Calculated properties

H/Si(110) at 1 ML coverage (one H atop each surface Si), band of the Si-H stretch of SiH bonded to three Si (4 modes per cell) at the reacting site after the step Si-H* + MoO2Cl2 → Si-MoO2Cl* + HCl, 1.3 nm² per periodic cell by r2SCAN+rVV10 (remark: the product may have lower forms) -> harmonic wavenumber (intensity-weighted mean) 2170 cm-1, anharmonic wavenumber (Morse estimate) 2091 cm-1, harmonic wavenumber with D in place of H 1560 cm-1
an extra P atom in amorphous WN, relaxed from the largest voids, mean over sites by DFT (r2SCAN) (remark: not checked against measurements; a learned potential made the glass; the glass settled further at some sites) -> solution energy (against bulk P) 0.70 eV